Q: What does DFT-PBE give for AlInO3 (space group No. 194)?
A: The calculated minimum direct band gap is 2.697 eV.